Computed values

SnCo4Hf4Sb3 (P-43m), double counting: fixed, bands: r2scan, kelvin: 600, wavelength: 5000 / r²SCAN+DMFT at 600 K with no U on the anions and a fixed double counting, paramagnetic, from the conductivity under 0.5 eV / effective plasma frequency ωp from the DMFT optical spectral weight below 0.5 eV: 2.38 eV
YPaO4 (I41/amd) / r2SCAN / bulk modulus: 210 GPa